Computed values

[r2SCAN+U] Cu₇V₆O₁₉ [P1̄]: bulk over shear modulus = 4.04, longitudinal sound speed = 6.22 km/s, transverse sound speed = 2.68 km/s, mean sound speed = 3.03 km/s, Debye temperature = 412 K, minimum lattice thermal conductivity = 1.3 W/(m K)
[r²SCAN] pyrochlore Nd₂Tc₂O₇: elastic constant (C11) = 305 GPa, elastic constant (C12) = 143 GPa, elastic constant (C44) = 104 GPa
[r²SCAN] Cs₂Tl₃Pb [C2/c]: nearest neighbours (Tl–Pb) = 3.20 Å, nearest neighbours (Tl–Tl) = 3.23 Å, nearest neighbours (Cs–Tl) = 3.93 Å
[r²SCAN] Mg₄Ir₇P₆ [Im3̄m]: shear modulus = 88.7 GPa, Young's modulus = 231 GPa, Poisson ratio = 0.30, density = 11 g/cm³, hydrostatic bulk modulus = 196 GPa, universal anisotropy index = 0.00
[r²SCAN] Mg₃Rh₄As [I4/mmm]: energy of formation = -0.59 eV per atom
[r²SCAN] Ba₂EuReO₆ [I4/m]: permittivity at 633 nm (ε1) = 3.3, permittivity at 633 nm (ε2) = 0.03
[r²SCAN] CdCrPuO₆ [P3̄1c]: hole mass (in the ab plane) = 2.4 m_e, hole mass (along c) = 4.0 m_e
[r2SCAN+rVV10] 2H-WS2 [P63/mmc]: elastic constant (C11) = 256 GPa, elastic constant (C12) = 59.4 GPa, elastic constant (C13) = 10.1 GPa, elastic constant (C33) = 49.1 GPa, elastic constant (C44) = 15.8 GPa
[r2SCAN+rVV10] ZnAs₂F₈ [C2/c]: electron mass within layers = 0.85 m_e, electron density of states mass = 1.7 m_e, effective density of conduction states at 300 K = 5.8e+19 per cm³, distance to the next conduction band = 0.41 eV, hole mass = 6.9 m_e, hole mass within layers = 5.3 m_e
[r²SCAN] YCo₂NiGa₄ [R3̄m]: mean Bader basin volume (Y) = 16.5 Å³, mean Bader basin volume (Co) = 14.3 Å³, mean Bader basin volume (Ni) = 12.0 Å³, mean Bader basin volume (Ga) = 15.9 Å³
[r2SCAN+U] Rb₂HgNpCl₆ [R3]: mean Bader charge (Rb) = 0.89 e, mean Bader charge (Hg) = 0.02 e, mean Bader charge (Np) = 2.36 e, mean Bader charge (Cl) = -0.69 e
[HSE] SrBiOsO₆ [P3̄1c]: calculated band gap = 0.00 eV
[r2SCAN+rVV10] SrBi₅O₉ [P1]: mean Bader basin volume (Sr) = 17.1 Å³, mean Bader basin volume (Bi) = 19.9 Å³, mean Bader basin volume (O) = 15.6 Å³
[r²SCAN] Mn3Pd12Ag [P4/mmm]: log moment slope with log volume = 0.25, hydrostatic bulk modulus = 161 GPa
[r²SCAN] CaLa₈Y₂ [C2/m]: volume = 37.7 Å³ per atom
[HSE] CeSm₂YN₄ [P2/m] (remark: 4f levels left out): calculated band gap = 0.00 eV